dried amorphous SiO2, with strained, exposed Si and 1.4 free OH per nm², Cl atom (in Cl5Si2; bonded to Si; one of 5 alike) of reacted Si2Cl6 (split into Cl5Si2 (on O) and Cl (on Si)), coverage 0.69 per nm²
functional: r²SCAN+rVV10
remark: one small patch, and a learned potential made the glass; the surface is metastable, as it has a lower form; other products may be lower
bond length Cl-Si: 2.04 Å
height above the adsorbate-free surface's top heavy atom: 2.1 Å